Simulation summary

We ran ωB97X-D3(BJ) on gaseous SiH2(PH3)⁻ (doublet, in loosely held pieces, anion of: dihydrido(phosphine)silicon) and found that its net Hirshfeld charge on the Si atom is -0.55 e and its Hirshfeld Nα − Nβ for the Si atom is 0.82. We ran ωB97X-D3(BJ) on gaseous SiCl3(iPr-amd) (name: trichloro(N,N'-diisopropylacetamidinato)silane) and found that its net Hirshfeld charge on the Si atom is 0.36 e, its lowest net atomic charge on Cl from Hirshfeld population analysis is -0.20 e, its highest net charge on an individual chlorine atom from Hirshfeld population analysis is -0.14 e and its net Hirshfeld charge of the N,N'-di(isopropyl)acetamidinato ligand is 0.13 e.